Computed values

PBEsol ΔSCF on r2SCAN+rVV10 geometries run on clean m-ZrO2(-111), surface Zr atom (bonded to 6 O, and to O of the adsorbate; 1.4 Å below the adsorbate-free surface's top heavy atom; one of 2 alike) beside reacted dicobalt hexacarbonyl tert-butylacetylene (rearranged), adsorbate coverage of 0.75 per nm² (remark: its lab check passed, but had no case like this; its calibration, in a metal, may not carry over; other products may be lower; less sure for a transition metal in a compound) finished: Zr 3d5/2 BE (vs. E_vac of the adsorbate-free surface, one-point calibration to experiment) = 186.50 eV